Formula & Space group & Functional & Result \\
\hline
BaRu3O9 & P21/m & r2SCAN meta-GGA & largest atomic moment 0.98 μB; magnetisation 0.00 T; size of the spin polarisation at Fermi level 0.00 % \\
MoSi2-type FeAl2(001) & - & the study of adsorption in BEEF-vdW (on RPBE's structures) & spread of the adsorption energy of O over BEEF-vdW's ensemble 0.37 eV; spread of the adsorption energy of N over BEEF-vdW's ensemble 0.33 eV; spread of the adsorption energy of N less that of O over BEEF-vdW's ensemble 0.27 eV \\